Calculated properties

LDA run on polar Pca2₁ phase of ZrO2 with 6.25 cat.% Mg and 12.5 cat.% Nb, fully relaxed, one Zr26Nb4Mg2O64 special quasirandom structure (SQS), single-domain, x_1 along the long axis and x_3 along P, with P referenced to fluorite (remark: not checked against measurements) finished: elastic constant C44 = 79 GPa, elastic constant C55 = 84 GPa, elastic constant C66 = 120 GPa
rev-vdW-DF2//r2SCAN+rVV10 run on Hf(NEtMe)4 adsorbed on bare bixbyite In2O3(111), molecular adsorption, coverage 0.56 nm⁻² (remark: not checked against measurements) finished: adsorption energy (negative if bound) = -2.41 eV
LAK on r2SCAN geometries run on In-Ga-Zn oxide (amorphous, 2:1:2 metal atomic ratio), Ga atom (bonded to 5 O; 3.56 Å from the defect) at an O vacancy (charge +2; the missing O was bonded to 3 In and 1 Zn; nearest metals Zn at 2.0 Å, In at 2.2 Å, In at 2.6 Å, Zn at 2.8 Å and In at 3.2 Å) (remark: such values missed their lab check; a learned potential made the glass) finished: quadrupole coupling C_Q of ⁷¹Ga = -15.3 MHz
ωB97M-V//ωB97X-D3(BJ) run on the gas-phase protolysis Sn(CH3O)(CH3)3 + CH3OH → Sn(CH3O)2(CH3)2 + CH4 (remark: this method missed its lab check on activation energies) finished: activation enthalpy at 298 K (from separated reactants, singlet path) = 108.2 kJ/mol
r2SCAN+rVV10 run on SiMe3(NMe2) adsorbed on α-cristobalite SiO2(101) with 4.9 Cl per nm², molecular adsorption, coverage 0.61 nm⁻² (remark: not checked against measurements) finished: adsorption energy (negative if bound) = -0.41 eV
harmonic transition-state theory on optB88-vdW//rev-vdW-DF2 run on surface reaction Ru(acac)3(ads) → Ru(acac)2(ads) + acac(ads) on Ru(0001) at an initial Si coverage of 12.6 nm⁻², 1.59 nm² cell, acac: acetylacetonate (remark: the same calculation in rev-vdW-DF2 missed its lab check on clean surfaces' barriers; the surface itself rearranges; an adsorbed state may be short-lived; the layer has a lower arrangement that the search missed; the search may have missed a lower arrangement of the layer; the path may rise further; only an estimate, as no saddle converged; may be too fast, as any rise to the separated fragments isn't counted) finished: log10 of the forward rate constant in s⁻¹ (200 °C) = 6.5, log10 of the forward rate constant in s⁻¹ (300 °C) = 7.4, log10 of the forward rate constant in s⁻¹ (400 °C) = 8.1
LAK on r2SCAN geometries run on amorphous indium gallium oxide with an atomic In:Ga ratio of 1:2, In atom (bonded to 5 O; 3.90 Å from the defect) at an O vacancy (charge 0; the missing O was bonded to 2 In and 1 Ga; nearest metals Ga at 1.4 Å, In at 2.1 Å, In at 2.5 Å, Ga at 2.9 Å and Ga at 3.3 Å) (remark: such values missed their lab check, which had only other elements; a learned potential made the glass; the sign means little, as η is near 1) finished: quadrupole coupling C_Q of ¹¹⁵In = -177 MHz
r2SCAN run on ZrSi2 (space group Cmcm, orthorhombic), Ti dopant on a Si site, energetically preferred site among the inequivalent ones (remark: not checked against measurements) finished: solution energy (against bulk Ti and bulk Si) = 0.52 eV
r2SCAN molecular dynamics run on surface of amorphous HfO2, initially bare, with 10.0 HCl per nm² added, recoil ejection of HCl from the surface, 0.4014 eV recoil of HCl as a whole along the outward surface normal, no covalent bonds to the surface, Cl 1.31 Å below the highest atom, 1.19 nm² cell, 0 K, single trajectory (remark: may be off, as the trajectory didn't conserve energy well; a learned potential made the glass) finished: kinetic energy of the HCl along the normal (at 355.3 fs) = 0.09 eV, kinetic energy of the HCl along the normal (at 434.8 fs) = 0.06 eV
r2SCAN run on In-Ga-Zn oxide (amorphous, 2:1:1 metal atomic ratio), O atom (bonded to 2 In and 2 Ga; 2.91 Å from the defect) at an O vacancy (charge +2; the missing O was bonded to 2 In and 1 Ga; nearest metals In at 2.0 Å, In at 2.3 Å, Ga at 2.5 Å, In at 3.1 Å and In at 3.4 Å) (remark: not checked against measurements; a learned potential made the glass; includes a lasting rearrangement of the glass; without the cell's charged background, about 0.2 eV higher per unit of positive charge; with the core hole its sign may differ) finished: initial-state O 1s binding-energy shift (relative to its element's mean in the defect-free film) = 0.42 eV, initial-state O 1s binding-energy shift (relative to the same atom without the defect) = 0.00 eV
r2SCAN on HSE06 geometries run on 4H-SiC, defect pair of a Sc dopant on a Si site and a C interstitial, 4H polytype, charge 0, spin 1/2, on the quasi-cubic site of Si, about Cs symmetry, nucleus: C with 4 Si at 1.86 to 1.91 Å, 3.49 Å from the atom with the most spin (remark: in a test radical the isotropic part was over 25% off the all-electron value) finished: isotropic ¹³C hyperfine coupling a = 8.15 MHz, axial ¹³C hyperfine coupling b (A∥ = a + 2b) = 1.85 MHz
r2SCAN+rVV10 on rev-vdW-DF2 geometries run on bare Ta(110) surface, ordered monolayer of the carboxylic acid C13H23F3O2 (R-COOH → RCOO* + ½ H2, R = 12,12,12-trifluorododecyl), 1-molecule cell, 3.26 molecules/nm² (remark: this kind of calculation missed its lab check; such changes were mostly too negative; a carboxylate has bent over, and binds through its carbon too) finished: change in work function on coating = -0.84 eV
rev-vdW-DF2 run on Al(CH3CH(CH2)CH3)F* ⟶ Al(CH3CH(CH2)CH3)* + F* over the Al termination of D023-type ZrAl3(110) (remark: this method puts whole depositions too far uphill) finished: reaction energy (each species adsorbed separately) = 0.22 eV
ωB97M-V//r2SCAN+rVV10 with a CCSD(T) cluster correction run on otherwise H-terminated Ge(001)-(2×1), reaction GeH2* → Ge* + H2(g) (elimination from an adsorbed fragment; the group's H leaves with one of its own H atoms) bridging neighbouring atoms of two dimers in one row (Ge and Ge), A = 2.56 nm² per surface cell (remark: not checked against measurements) finished: activation barrier = 1.78 eV, reverse barrier (from the adsorbed products) = 1.22 eV
harmonic transition-state theory on RPBE//rev-vdW-DF2 run on the reaction Ir(MeCp)(chd)* + H* → Ir(chd)* + MeCpH* on Ir(100), MeCpH: 1-methylcyclopentadiene, chd: 1,3-cyclohexadiene (remark: an adsorbate's ring lies on the surface, and has nearly left its metal; the saddle is only one stage's, and another may be higher; the barrier may be far too high, as the path may not begin at the reactant's lowest pose; DFT didn't follow the whole path) finished: log10 of the forward rate constant in s⁻¹ (200 °C, per site at unit coverages) = 1.2, log10 of the forward rate constant in s⁻¹ (300 °C, per site at unit coverages) = 3.3, log10 of the forward rate constant in s⁻¹ (400 °C, per site at unit coverages) = 4.7
r2SCAN run on O-site N dopant in amorphous InGaZnO (In/Ga/Zn = 2/3/1), on O site, pre-defect bond distances 1.98 Å to Ga and 2.14/2.20/2.28 Å to In, E_C − E_F = 0, w.r.t. ½N2 and ½O2 (remark: a learned potential made the glass; not checked against measurements, and a related check on crystals missed; one site in one model) finished: formation energy (charge +1) = 4.61 eV
one-shot HSE06 on r2SCAN+rVV10 orbitals and geometries run on a free-standing (001) film of 6 cation layers cut from monoclinic (P21/c) Hf0.5Zr0.5O2, Hf and Zr in alternate planes, 2×1 cell, bare, doped with 1 N for O and 1 F for O per 53 Å² cell, dopants in the second cation layer at the face with the lower vacuum level before doping (remark: not checked against measurements) finished: solution energy (taking up HF and NH3 and giving off H2O) = 1.748 eV per N
RPBE on r2SCAN geometries run on WN (space group Pm-3m, cubic), K in an interstitial position (remark: not checked against measurements) finished: solution energy (against bulk K) = 6.58 eV
HSE06 run on wurtzite GaN, defect pair of a Mn dopant on a Ga site and a N vacancy, net charge +3, S = 2 spin state, roughly Cs-symmetric finished: net spin on all the Ga atoms = 0.10 electrons, net spin on all the Mn atoms = 3.90 electrons, net spin on all the N atoms = 0.00 electrons
r2SCAN+rVV10 on rescaled r2SCAN geometries run on Re (space group P63/mmc, hexagonal), O at a vacancy trap site, exposed to H2O and H2 at 1 bar each, equilibrium vacancy population, compound formation suppressed (remark: not checked against measurements) finished: log10 of the solubility in O atoms per host atom (100 °C) = -48.4, log10 of the solubility in O atoms per host atom (400 °C) = -27.7, log10 of the solubility in O atoms per host atom (800 °C) = -17.9
optB88-vdW//rev-vdW-DF2 run on reaction Rh(EtCp)(cod)* → Rh(cod)* + (EtCp)* on Rh(211) precovered with 7.9 O per nm², 1.78 nm² cell, cod: 1,5-cyclooctadiene (remark: the same calculation in rev-vdW-DF2 missed its lab check on clean surfaces' barriers; any barrier to entering the layer is left out) finished: energy of the transition state relative to the gas-phase reactant = -0.85 eV
HSE06 run on zinc-blende GaAs (space group F-43m, cubic), defect pair of a Si dopant on an As site and a Ga vacancy, q = -1, S = 1/2, approximate Cs symmetry (remark: this charge is never the stable one) finished: net spin on all the As atoms = 0.86 electrons, net spin on all the Ga atoms = 0.14 electrons, net spin on all the Si atoms = 0.00 electrons
r2SCAN+rVV10 run on GaN with dual cation substitution by Li (4.17%) and Ti (8.33%) in the layered-hexagonal (h-BN-type) phase, layers held planar, fully relaxed, single Ga42Ti4Li2N48 SQS (remark: not checked against measurements) finished: lattice constant a = 3.321 Å, lattice constant c = 4.630 Å
HSE06 (partly with r2SCAN force constants) + T-matrix run on β-Ga2O3, P dopant on an O site, +1 charged defect at the triply coordinated O position with two Ga neighbors on tetrahedral sites, P shifts off-site during optimization (remark: not checked against measurements; the defect's scattering is probably a little low; a charged defect's resonance can depend on the cell's size) finished: lowest resonant phonon-scattering frequency (sharp or broad, from the scattering phase shifts) = 2.6 THz